Calculated properties

We ran r2SCAN+U on Ba2Cu2RhO6 (C2/m) and found that its energy above hull is 107 meV/atom and its density is 6.39 g/cm³.

We ran r²SCAN on Ta3MoMn2 (P4/mmm, No. 123) and found that its elastic constant (C11) is 423 GPa, its elastic constant (C12) is 156 GPa, its elastic constant (C13) is 147 GPa, its elastic constant (C33) is 442 GPa, its elastic constant (C44) is 73.9 GPa and its elastic constant (C66) is 82.4 GPa.

We ran r²SCAN on KNa2NiO2 (P2_1/c, No. 14) and found that its elastic constant (C11) is 43.3 GPa, its elastic constant (C12) is 34.0 GPa, its elastic constant (C13) is 43.5 GPa, its elastic constant (C22) is 66.1 GPa, its elastic constant (C23) is 26.5 GPa and its elastic constant (C33) is 71.3 GPa.

We ran r2SCAN+U on Gd3FeO6 (Cmc2_1, No. 36) and found that its nearest neighbours (Fe–O) is 1.89 Å and its nearest neighbours (Gd–O) is 2.24 Å.

We ran r²SCAN on La2Ni3IrGe4 (P4mm) and found that its formation energy is -0.72 eV per atom.

When TaFe4Ag (F-43m, No. 216) is calculated with r²SCAN, the states at the Fermi level is 1.17 per eV per atom.

When Y3Ni3Ga8 (Cm) is calculated with r²SCAN, the electrons per atom (filled shells, Y 4d) is 2.2, the band centre from the Fermi level (filled shells, Y 4d) is -2.52 eV, the electrons per atom (filled shells, Ni 3d) is 8.9, the band centre from the Fermi level (filled shells, Ni 3d) is -1.99 eV, the electrons per atom (filled shells, Ga 4s) is 1.1 and the band centre from the Fermi level (filled shells, Ga 4s) is -6.53 eV.

We ran r²SCAN on Na3GaF6 (P2_1/c, No. 14) and found that its electrons per atom (filled shells, Ga 4s) is 0.4, its band centre from the valence band top (filled shells, Ga 4s) is -4.30 eV, its electrons per atom (filled shells, Ga 4p) is 0.6, its band centre from the valence band top (filled shells, Ga 4p) is -2.46 eV, its electrons per atom (filled shells, F 2p) is 5.7 and its band centre from the valence band top (filled shells, F 2p) is -0.99 eV.

We ran r2SCAN+rVV10 on Li2MgPaTe4 (P2/m) and found that its nearest neighbours (Li–Te) is 2.97 Å, its nearest neighbours (Mg–Te) is 2.97 Å and its nearest neighbours (Pa–Te) is 3.04 Å.

When CsDySiS4 (P212121) is calculated with HSE06 (remark: 4f levels left out), the calculated band gap is 3.92 eV.

When CaCu3Ga4 (P4/mmm, No. 123) is calculated with r²SCAN, the resistivity times mean free path along worst axis is 17.6 ×10⁻¹⁶ Ω m².

When La2Au2Zn (C2/m, No. 12) is calculated with r²SCAN, the absorption of a small sphere in water (400 to 700 nm) is 29 μm²/μm³ and the absorption of a small sphere in water (700 to 1350 nm) is 4.6 μm²/μm³.

We ran r²SCAN on TiP2O7 (P2_1/c, No. 14) and found that its hole mass (along b) is 4.6 m_e, its hole mass (at 6° from a) is 5.8 m_e and its hole mass (at 6° from the normal to the ab plane) is 10 m_e.

When Ba2CaPt7Al2 (R-3m) is calculated with r²SCAN, the elastic constant (C11) is 192 GPa, the elastic constant (C12) is 82.6 GPa, the elastic constant (C13) is 82.5 GPa, the elastic constant (C33) is 169 GPa, the elastic constant (C44) is 38.7 GPa and the elastic constant (C14) is 8.6 GPa.

We ran r²SCAN on La2Pt3InGa4 (P-4m2, No. 115) and found that its mean Bader charge (La) is 1.63 e, its mean Bader charge (Pt) is -1.44 e, its mean Bader charge (In) is 0.12 e and its mean Bader charge (Ga) is 0.24 e.

We ran r²SCAN on Hf2NbFe (P4/mmm, No. 123) and found that its field gradient Vzz (Hf) is 2.36 ×10²¹ V/m², its field gradient's asymmetry (Hf) is 0.00, its quadrupole coupling size (Hf) is 192 MHz, its highest NQR line (Hf) is 41.2 MHz, its field gradient Vzz (Nb) is -0.15 ×10²¹ V/m² and its field gradient's asymmetry (Nb) is 0.00.

When Rb2LiVBr6 (C2/m, No. 12) is calculated with r2SCAN+U+rVV10, the distance to the next valence band of its spin is 0.00 eV.

We ran r²SCAN on SrCa2HgF8 (Pmmm, No. 47) and found that its hole mass (along a) is 2.4 m_e and its hole mass (along b) is 3.7 m_e.

We ran r²SCAN on Ce2AmO6 (P-3m1, No. 164) and found that its interband ε2 (3 eV) is 7.9 and its interband ε2 (5 eV) is 4.4.

When Ti6ZnSb (P-6m2, No. 187) is calculated with r²SCAN, the states at the Fermi level is 0.74 per eV per atom.

When B2 MgAu (Pm-3m) is calculated with r²SCAN, the formation energy is -0.61 eV per atom.

We ran r2SCAN+rVV10 on C8H14INO2Si (P2_1, No. 4) and found that its elastic constant (C46) is -0.1 GPa.

We ran r²SCAN on La3CoGe2 (Pnma) and found that its mean Bader basin volume (La) is 25.4 Å³, its mean Bader basin volume (Co) is 18.8 Å³ and its mean Bader basin volume (Ge) is 31.1 Å³.

When TiV5Fe6 (Cmmm, No. 65) is calculated with r2SCAN + SOC, the magnetic anisotropy constant is 0.037 MJ/m³, the magnetic anisotropy energy is 0.0032 meV per magnetic atom, the magnetic anisotropy field is 0.28 T, the magnetic hardness parameter is 0.65, the bound on the energy product is 22 kJ/m³ and the spin magnetisation is 0.33 T.